Relaxed structures from a DFT study of S on Zn's site at the Zn core of the 30° Shockley partial in ZnS (F-43m)

They can include metastable forms and reference structures, such as a clean host or a free molecule. Learned potentials proposed many of the starting structures, and made any amorphous part.

The defect in the perfect supercell (S289Zn287), relaxed in r2SCAN:
576
Lattice="19.8046 -18.672 0 19.8046 18.672 0 0 0 15.2456" pbc="T T T"
S 19.807 -16.334 0.001
Zn 22.006 -15.559 0.001
S 15.406 -13.215 0.001
S 22.004 -13.225 0.001
Zn 17.607 -12.443 0.001
Zn 24.203 -12.449 0.002
S 11.003 -10.106 0.001
S 17.607 -10.109 0
S 24.202 -10.115 0.002
Zn 13.204 -9.333 0
Zn 19.807 -9.334 0
Zn 26.402 -9.34 0.001
S 13.205 -6.999 0
S 19.808 -7.001 0
S 26.401 -7.003 0.004
Zn 8.802 -6.223 0
Zn 15.406 -6.225 0
Zn 22.008 -6.222 0
Zn 28.587 -6.177 0.035
S 8.802 -3.889 0
S 15.407 -3.891 0
S 22.011 -3.889 0
S 28.622 -3.864 0.003
Zn 4.4 -3.112 0
Zn 11.003 -3.115 0
Zn 17.608 -3.116 0
Zn 24.212 -3.109 0
S 4.4 -0.779 0.001
S 11.004 -0.782 0.001
S 17.609 -0.783 0
S 24.211 -0.776 0
S 37.414 -0.767 0
S 30.799 -0.724 0.017
Zn 0.003 0.005 0.001
Zn 6.601 -0.005 0.001
Zn 13.205 -0.009 0
Zn 19.809 -0.002 0
Zn 26.413 0.005 -0.001
S 6.6 2.328 0.001
S 13.205 2.325 0.001
S 19.808 2.333 0
S 26.408 2.34 0.001
S 33.01 2.357 0.003
Zn 8.801 3.098 0.002
Zn 15.409 3.095 0.001
Zn 22.009 3.112 0
Zn 28.608 3.124 0.001
Zn 35.21 3.123 0
S 8.799 5.431 0.001
S 15.41 5.428 0.004
S 22.006 5.447 0
S 28.606 5.458 0.001
Zn 11 6.198 0.004
Zn 17.607 6.218 0.001
Zn 24.207 6.226 0
Zn 30.808 6.232 0.001
S 11 8.533 0.004
S 17.607 8.554 0.001
S 24.206 8.56 0
Zn 13.223 9.227 0.027
Zn 19.808 9.336 0.001
Zn 26.406 9.34 0
S 19.805 11.67 0.002
S 26.405 11.674 0
Zn 22.006 12.45 0.001
S 22.004 14.783 0
S 13.288 11.569 0.102
Zn 18.704 -15.558 1.906
S 18.705 -13.223 1.906
S 25.307 -13.227 1.906
Zn 14.304 -12.442 1.907
Zn 20.904 -12.447 1.907
S 14.305 -10.108 1.906
S 20.905 -10.114 1.907
S 27.508 -10.116 1.905
Zn 9.902 -9.332 1.906
Zn 16.506 -9.334 1.906
Zn 23.104 -9.335 1.908
S 9.902 -6.998 1.906
S 16.507 -7.001 1.906
S 23.105 -7.002 1.907
S 29.709 -7.004 1.902
Zn 12.104 -6.224 1.906
Zn 18.708 -6.225 1.906
Zn 25.302 -6.22 1.909
Zn 31.882 -6.175 1.926
S 5.5 -3.888 1.906
S 12.104 -3.89 1.906
S 18.709 -3.892 1.905
S 25.311 -3.887 1.907
S 31.901 -3.865 1.891
Zn 7.701 -3.113 1.906
Zn 14.306 -3.116 1.906
Zn 20.91 -3.112 1.905
Zn 27.513 -3.101 1.902
Zn 34.106 -3.105 1.901
S 1.101 -0.776 1.907
S 7.702 -0.78 1.907
S 14.306 -0.783 1.906
S 20.909 -0.779 1.905
S 27.506 -0.768 1.91
S 34.106 -0.769 1.902
Zn 3.301 0.001 1.907
Zn 9.903 -0.007 1.907
Zn 16.508 -0.009 1.906
Zn 23.11 0.001 1.905
Zn 29.702 0.026 1.915
Zn 36.305 0.005 1.904
S 3.302 2.335 1.907
S 9.903 2.326 1.908
S 16.509 2.325 1.907
S 23.108 2.335 1.905
S 36.309 2.34 1.906
S 29.703 2.358 1.913
Zn 5.502 3.111 1.906
Zn 12.104 3.097 1.908
Zn 18.708 3.108 1.906
Zn 25.308 3.116 1.905
Zn 31.907 3.124 1.907
S 12.106 5.43 1.91
S 18.707 5.443 1.907
S 25.306 5.45 1.906
S 31.907 5.458 1.908
Zn 7.702 6.22 1.905
Zn 14.314 6.181 1.92
Zn 20.908 6.224 1.906
Zn 27.506 6.231 1.906
S 14.325 8.51 1.938
S 20.906 8.558 1.906
S 27.506 8.565 1.906
Zn 9.903 9.327 1.905
Zn 16.511 9.33 1.908
Zn 23.107 9.338 1.906
S 16.504 11.668 1.906
S 23.105 11.672 1.907
Zn 18.709 12.453 1.908
Zn 25.305 12.45 1.906
S 18.702 14.785 1.904
Zn 20.903 15.562 1.906
S 19.805 -16.336 3.812
Zn 22.005 -15.559 3.812
S 15.404 -13.222 3.812
S 22.007 -13.225 3.812
Zn 17.604 -12.447 3.812
Zn 24.206 -12.448 3.812
S 11.002 -10.107 3.812
S 17.605 -10.113 3.812
S 24.208 -10.114 3.811
Zn 13.204 -9.334 3.812
Zn 19.805 -9.336 3.812
Zn 26.407 -9.335 3.811
S 13.204 -7 3.812
S 19.807 -7.003 3.812
S 26.411 -7.002 3.811
Zn 8.802 -6.222 3.812
Zn 15.406 -6.226 3.811
Zn 22.006 -6.223 3.813
Zn 28.609 -6.217 3.814
S 8.802 -3.888 3.812
S 15.407 -3.892 3.811
S 22.009 -3.889 3.812
S 28.61 -3.886 3.811
S 35.206 -3.886 3.81
Zn 4.4 -3.11 3.812
Zn 11.004 -3.115 3.812
Zn 17.608 -3.118 3.811
Zn 24.21 -3.11 3.811
Zn 30.811 -3.103 3.806
S 4.401 -0.776 3.812
S 11.004 -0.781 3.812
S 17.609 -0.785 3.81
S 24.206 -0.776 3.812
S 30.806 -0.769 3.814
S 37.407 -0.775 3.811
Zn -0.002 0.002 3.811
Zn 6.602 0 3.812
Zn 13.206 -0.008 3.812
Zn 19.808 -0.003 3.811
Zn 26.405 0.006 3.813
Zn 33.007 0.005 3.809
S 6.603 2.334 3.812
S 13.207 2.326 3.814
S 19.808 2.332 3.811
S 26.404 2.34 3.813
S 33.007 2.34 3.812
Zn 8.803 3.109 3.812
Zn 15.411 3.093 3.816
Zn 22.008 3.112 3.811
Zn 28.603 3.126 3.817
Zn 35.207 3.115 3.811
S 8.804 5.444 3.811
S 15.416 5.425 3.823
S 22.007 5.447 3.811
S 28.604 5.459 3.814
Zn 11.005 6.218 3.812
Zn 17.611 6.22 3.813
Zn 24.207 6.227 3.811
Zn 30.806 6.231 3.813
S 11.004 8.555 3.811
S 17.61 8.556 3.814
S 24.206 8.561 3.811
Zn 13.204 9.33 3.813
Zn 19.809 9.337 3.813
Zn 26.406 9.342 3.811
S 13.203 11.668 3.802
S 19.804 11.671 3.813
S 26.405 11.675 3.812
Zn 15.404 12.456 3.812
Zn 22.005 12.451 3.812
S 22.004 14.784 3.812
Zn 17.602 15.565 3.811
Zn 18.703 -15.559 5.717
S 18.705 -13.225 5.717
S 25.308 -13.226 5.717
Zn 14.303 -12.446 5.717
Zn 20.905 -12.448 5.717
S 14.304 -10.112 5.717
S 20.907 -10.114 5.717
S 27.509 -10.115 5.717
Zn 9.902 -9.331 5.717
Zn 16.504 -9.336 5.717
Zn 23.107 -9.335 5.717
S 9.902 -6.998 5.717
S 16.505 -7.002 5.717
S 23.11 -7.001 5.717
S 29.712 -7.003 5.717
Zn 12.104 -6.224 5.717
Zn 18.706 -6.226 5.717
Zn 25.309 -6.221 5.717
Zn 31.912 -6.219 5.717
S 5.5 -3.887 5.717
S 12.104 -3.891 5.717
S 18.708 -3.893 5.717
S 25.31 -3.888 5.717
S 31.907 -3.887 5.717
Zn 7.702 -3.111 5.717
Zn 14.306 -3.117 5.717
Zn 20.908 -3.112 5.717
Zn 27.51 -3.108 5.717
Zn 34.107 -3.106 5.717
S 1.099 -0.776 5.717
S 7.703 -0.777 5.717
S 14.307 -0.784 5.717
S 20.906 -0.779 5.717
S 27.506 -0.774 5.717
S 34.106 -0.773 5.717
Zn 3.3 0.001 5.717
Zn 9.904 -0.002 5.717
Zn 16.51 -0.013 5.717
Zn 23.106 0.002 5.717
Zn 29.707 0.007 5.717
Zn 36.307 0.003 5.717
S 3.301 2.335 5.717
S 9.905 2.333 5.717
S 16.514 2.318 5.717
S 23.105 2.336 5.717
S 29.705 2.342 5.717
S 36.308 2.337 5.717
Zn 5.502 3.112 5.717
Zn 12.106 3.107 5.717
Zn 18.71 3.108 5.717
Zn 25.304 3.117 5.717
Zn 31.906 3.117 5.717
S 12.106 5.442 5.717
S 18.711 5.442 5.717
S 25.305 5.452 5.717
S 31.906 5.451 5.717
Zn 7.703 6.222 5.717
Zn 14.307 6.218 5.717
Zn 20.91 6.224 5.717
Zn 27.503 6.235 5.717
S 14.306 8.555 5.717
S 20.909 8.558 5.717
S 27.505 8.567 5.717
Zn 9.903 9.335 5.717
Zn 16.507 9.336 5.717
Zn 23.108 9.339 5.717
S 16.501 11.671 5.717
S 23.105 11.673 5.717
Zn 18.703 12.452 5.717
Zn 25.306 12.452 5.717
S 18.702 14.785 5.717
Zn 20.903 15.562 5.717
S 19.805 -16.336 7.623
Zn 22.005 -15.559 7.623
S 15.404 -13.223 7.623
S 22.006 -13.225 7.623
Zn 17.604 -12.447 7.622
Zn 24.206 -12.448 7.623
S 11.002 -10.107 7.622
S 17.605 -10.113 7.622
S 24.208 -10.114 7.623
Zn 13.204 -9.334 7.622
Zn 19.805 -9.336 7.622
Zn 26.407 -9.335 7.622
S 13.204 -7 7.623
S 19.807 -7.002 7.622
S 26.41 -7.002 7.623
Zn 8.802 -6.222 7.623
Zn 15.406 -6.226 7.623
Zn 22.006 -6.223 7.621
Zn 28.608 -6.217 7.62
S 8.802 -3.888 7.622
S 15.407 -3.892 7.623
S 22.009 -3.889 7.622
S 28.61 -3.886 7.623
S 35.206 -3.885 7.625
Zn 4.4 -3.11 7.623
Zn 11.004 -3.115 7.622
Zn 17.608 -3.118 7.623
Zn 24.21 -3.11 7.623
Zn 30.811 -3.103 7.628
S 4.401 -0.776 7.622
S 11.004 -0.781 7.622
S 17.609 -0.785 7.624
S 24.206 -0.776 7.622
S 30.806 -0.769 7.621
S 37.407 -0.774 7.624
Zn -0.002 0.002 7.623
Zn 6.602 0 7.623
Zn 13.206 -0.008 7.622
Zn 19.808 -0.003 7.624
Zn 26.405 0.006 7.621
Zn 33.007 0.005 7.626
S 6.603 2.334 7.623
S 13.207 2.326 7.621
S 19.808 2.332 7.624
S 26.405 2.34 7.621
S 33.007 2.34 7.623
Zn 8.803 3.109 7.622
Zn 15.411 3.093 7.618
Zn 22.008 3.112 7.624
Zn 28.603 3.126 7.618
Zn 35.207 3.115 7.623
S 8.804 5.444 7.623
S 15.416 5.425 7.611
S 22.007 5.447 7.624
S 28.604 5.459 7.621
Zn 11.005 6.218 7.622
Zn 17.611 6.22 7.621
Zn 24.207 6.227 7.624
Zn 30.806 6.231 7.622
S 11.004 8.555 7.622
S 17.61 8.556 7.62
S 24.206 8.561 7.623
Zn 13.204 9.33 7.62
Zn 19.809 9.337 7.622
Zn 26.406 9.342 7.623
S 13.203 11.668 7.632
S 19.804 11.671 7.621
S 26.405 11.675 7.623
Zn 15.404 12.457 7.623
Zn 22.005 12.451 7.622
S 22.003 14.784 7.623
Zn 17.602 15.565 7.624
Zn 18.704 -15.558 9.529
S 18.705 -13.223 9.528
S 25.307 -13.227 9.528
Zn 14.304 -12.442 9.528
Zn 20.904 -12.447 9.528
S 14.305 -10.108 9.528
S 20.905 -10.114 9.527
S 27.507 -10.116 9.529
Zn 9.902 -9.332 9.528
Zn 16.506 -9.334 9.528
Zn 23.104 -9.335 9.527
S 9.902 -6.998 9.528
S 16.507 -7.001 9.528
S 23.105 -7.002 9.527
S 29.709 -7.005 9.532
Zn 12.104 -6.224 9.528
Zn 18.708 -6.225 9.529
Zn 25.302 -6.219 9.524
Zn 31.881 -6.175 9.508
S 5.5 -3.888 9.528
S 12.104 -3.89 9.528
S 18.709 -3.892 9.529
S 25.311 -3.887 9.527
S 31.901 -3.865 9.543
Zn 7.701 -3.113 9.528
Zn 14.306 -3.116 9.528
Zn 20.91 -3.112 9.529
Zn 27.513 -3.101 9.532
Zn 34.106 -3.105 9.534
S 1.101 -0.776 9.528
S 7.702 -0.78 9.528
S 14.306 -0.783 9.528
S 20.909 -0.779 9.529
S 27.506 -0.767 9.524
S 34.106 -0.769 9.532
Zn 3.301 0.001 9.528
Zn 9.903 -0.007 9.527
Zn 16.508 -0.009 9.528
Zn 23.11 0.001 9.53
Zn 29.702 0.026 9.52
Zn 36.305 0.005 9.531
S 3.302 2.335 9.528
S 9.903 2.326 9.527
S 16.509 2.325 9.527
S 23.108 2.335 9.529
S 36.309 2.34 9.529
S 29.703 2.358 9.521
Zn 5.502 3.111 9.528
Zn 12.104 3.097 9.526
Zn 18.708 3.108 9.528
Zn 25.308 3.116 9.529
Zn 31.907 3.124 9.527
S 12.106 5.43 9.524
S 18.708 5.443 9.528
S 25.306 5.45 9.529
S 31.907 5.458 9.527
Zn 7.702 6.22 9.529
Zn 14.315 6.181 9.514
Zn 20.908 6.224 9.529
Zn 27.506 6.231 9.528
S 14.326 8.509 9.495
S 20.906 8.558 9.528
S 27.506 8.565 9.528
Zn 9.903 9.327 9.528
Zn 16.511 9.33 9.526
Zn 23.107 9.338 9.529
S 16.504 11.668 9.529
S 23.105 11.672 9.528
Zn 18.708 12.453 9.526
Zn 25.305 12.45 9.529
S 18.702 14.785 9.531
Zn 20.903 15.562 9.529
S 13.288 11.568 11.331
S 19.807 -16.334 11.434
Zn 22.006 -15.559 11.433
S 15.406 -13.215 11.434
S 22.004 -13.225 11.433
Zn 17.607 -12.443 11.434
Zn 24.203 -12.449 11.433
S 11.003 -10.106 11.434
S 17.607 -10.109 11.434
S 24.202 -10.115 11.432
Zn 13.204 -9.333 11.434
Zn 19.807 -9.334 11.434
Zn 26.402 -9.339 11.432
S 13.205 -6.999 11.434
S 19.808 -7.001 11.434
S 26.401 -7.003 11.43
Zn 8.802 -6.223 11.434
Zn 15.406 -6.225 11.434
Zn 22.008 -6.222 11.434
Zn 28.586 -6.177 11.399
S 8.802 -3.889 11.434
S 15.407 -3.891 11.434
S 22.011 -3.889 11.434
S 28.622 -3.864 11.431
S 35.204 -3.862 11.449
Zn 4.4 -3.112 11.434
Zn 11.003 -3.115 11.434
Zn 17.608 -3.116 11.434
Zn 24.212 -3.109 11.434
S 4.4 -0.779 11.434
S 11.004 -0.782 11.434
S 17.609 -0.783 11.434
S 24.211 -0.776 11.434
S 37.414 -0.768 11.434
S 30.799 -0.725 11.418
Zn 0.003 0.005 11.433
Zn 6.601 -0.005 11.434
Zn 13.205 -0.009 11.434
Zn 19.809 -0.002 11.435
Zn 26.413 0.005 11.436
Zn 33.004 0.021 11.441
S 6.6 2.328 11.434
S 13.206 2.325 11.434
S 19.808 2.333 11.434
S 26.408 2.34 11.434
S 33.01 2.357 11.432
Zn 8.801 3.098 11.433
Zn 15.409 3.095 11.433
Zn 22.009 3.112 11.435
Zn 28.608 3.124 11.433
Zn 35.21 3.123 11.434
S 8.799 5.431 11.433
S 15.41 5.428 11.431
S 22.006 5.447 11.435
S 28.606 5.458 11.433
Zn 11 6.198 11.43
Zn 17.608 6.218 11.433
Zn 24.207 6.226 11.435
Zn 30.808 6.232 11.434
S 11 8.533 11.43
S 17.607 8.554 11.433
S 24.206 8.561 11.434
Zn 13.224 9.226 11.405
Zn 19.808 9.336 11.434
Zn 26.406 9.34 11.434
S 19.805 11.67 11.433
S 26.405 11.674 11.434
Zn 22.006 12.45 11.434
Zn 15.461 12.502 11.443
S 22.004 14.783 11.434
Zn 17.601 15.572 11.437
Zn 30.842 -3.062 11.499
Zn 18.712 -15.548 13.34
S 18.709 -13.216 13.34
S 25.289 -13.244 13.34
Zn 14.305 -12.441 13.34
Zn 20.908 -12.444 13.34
S 27.466 -10.163 13.34
S 14.305 -10.107 13.34
S 20.908 -10.111 13.34
Zn 9.903 -9.332 13.34
Zn 16.506 -9.333 13.34
Zn 23.107 -9.334 13.34
S 29.537 -7.097 13.339
S 9.902 -6.998 13.34
S 16.507 -7 13.34
S 23.109 -7.001 13.34
S 31.927 -7.022 13.338
Zn 12.104 -6.224 13.34
Zn 18.708 -6.224 13.34
Zn 25.307 -6.218 13.34
S 5.5 -3.889 13.34
S 12.104 -3.89 13.34
S 18.71 -3.891 13.34
S 25.313 -3.886 13.34
S 31.908 -3.809 13.34
Zn 7.701 -3.114 13.34
Zn 14.306 -3.116 13.34
Zn 20.91 -3.112 13.34
Zn 27.516 -3.106 13.34
Zn 34.034 -3.06 13.34
S 1.099 -0.778 13.34
S 7.701 -0.781 13.34
S 14.306 -0.783 13.34
S 20.91 -0.778 13.34
S 27.513 -0.769 13.34
S 34.128 -0.723 13.34
Zn 3.299 -0.004 13.34
Zn 9.903 -0.008 13.34
Zn 16.508 -0.009 13.34
Zn 23.111 0.001 13.34
Zn 29.716 0.021 13.34
Zn 36.32 0.026 13.34
S 3.295 2.329 13.34
S 9.902 2.326 13.34
S 16.509 2.324 13.34
S 23.108 2.335 13.34
S 29.706 2.357 13.34
S 36.318 2.358 13.34
Zn 5.495 3.097 13.34
Zn 12.104 3.098 13.34
Zn 18.708 3.108 13.34
Zn 25.309 3.115 13.34
Zn 31.909 3.126 13.34
S 12.104 5.432 13.34
S 18.706 5.443 13.34
S 25.307 5.45 13.34
S 31.908 5.46 13.34
Zn 7.684 6.184 13.34
Zn 14.312 6.19 13.34
Zn 20.907 6.223 13.34
Zn 27.507 6.231 13.34
S 14.317 8.525 13.339
S 20.905 8.558 13.34
S 27.506 8.565 13.34
Zn 9.864 9.246 13.34
Zn 16.509 9.324 13.34
Zn 23.106 9.338 13.34
S 16.513 11.665 13.34
S 23.104 11.671 13.34
Zn 25.305 12.45 13.34
Zn 18.717 12.454 13.34
S 18.704 14.785 13.34
Zn 20.904 15.562 13.34
S 35.204 -3.862 15.232
Zn 30.843 -3.061 15.182
Zn 33.004 0.021 15.24
Zn 15.46 12.502 15.237
Zn 17.601 15.573 15.244
